First-principles data

Within r2SCAN+rVV10, Tl2HgSe2 (I4/mmm) is found to have a ρ_calc of 7.84 g cm⁻³, an E_compound − E_competing phases of 128 meV/atom and a cohesion energy of 2.39 eV per atom.